crystal & case & functional & remark & result \\
\hline
SiHCl3* dissociation to SiCl3* and H* on the Co/Si-terminated CoSi(100) surface at a preadsorbed CO coverage of 3.4 nm⁻² & 1.17 nm² cell & harmonic transition-state theory on r2SCAN+rVV10//rev-vdW-DF2 & the same calculation in rev-vdW-DF2 missed its lab check on clean surfaces' barriers; an earlier saddle may be higher; the slab's lower magnetic state isn't used; may be too fast, as any rise to the separated fragments isn't counted & common logarithm of the reaction probability per surface collision from the gas phase at 300 °C, layer blocking not included 0.0 \\
MoCl4* → MoCl3* + Cl* on Mo(110) precovered with 14.3 Al/nm² & 1.12 nm² cell & harmonic transition-state theory on rev-vdW-DF2 & this method missed its lab check on clean surfaces' barriers; may be too fast, as any rise to the separated fragments isn't counted; further bonds break past the saddle & base-10 logarithm of the reactive sticking coefficient at 300 °C 0.0 \\
the reaction RuF5* → RuF4* + F* on Ru/Si-terminated CsCl-type RuSi(110) precovered with 6.2 Cl per nm² & 0.97 nm² cell & harmonic transition-state theory on optB88-vdW//rev-vdW-DF2 & the same calculation in rev-vdW-DF2 missed its lab check on clean surfaces' barriers; the saddle has no imaginary mode on a rigid slab; the surface itself rearranges; the search may have missed a lower arrangement of the layer; may be too fast, as any rise to the separated fragments isn't counted & common logarithm of the reaction probability per surface collision from the gas phase at 300 °C, layer blocking not included 0.0 \\
the reaction (CH3)2NNH2* → N(CH3)2* + NH2* on Ru(0001) precovered with 9.8 NH per nm² & 1.02 nm² cell & harmonic transition-state theory on optB88-vdW//rev-vdW-DF2 & the same calculation in rev-vdW-DF2 missed its lab check on clean surfaces' barriers; the layer rearranges into a higher form than its reference, and a lower one may exist; any barrier to entering the layer is left out; may be too fast, as any rise to the separated fragments isn't counted & common logarithm of the reaction probability per surface collision from the gas phase at 300 °C, layer blocking not included -5.0 \\